Calculated properties

According to r²SCAN, orthorhombic Sr3Pt2Ga (#62) has a shear modulus of 17 GPa and a Young's modulus of 45 GPa.

According to r²SCAN, BaAg5Al7 (Imm2) has a shear modulus of 48 GPa and a Young's modulus of 120 GPa.

At the r²SCAN level, orthorhombic Ba2Lu2O5 (#55) shows a shear modulus of 42 GPa and a Young's modulus of 109 GPa.

According to r²SCAN, orthorhombic YHf3Ir2 (#26) has a shear modulus of 41 GPa and a Young's modulus of 112 GPa.

At the r²SCAN level, orthorhombic Sc7Hf16TiN16 (#69) shows a shear modulus of 114 GPa and a Young's modulus of 283 GPa.

At the r²SCAN level, Nb7W (I4/mmm) shows a shear modulus of 29 GPa and a Young's modulus of 83 GPa.

According to r²SCAN, HfSiSe (P4/nmm) has a shear modulus of 45 GPa and a Young's modulus of 105 GPa.

At the r2SCAN+rVV10 level, cubic Hf3As4 (#220) shows a shear modulus of 71 GPa and a Young's modulus of 179 GPa.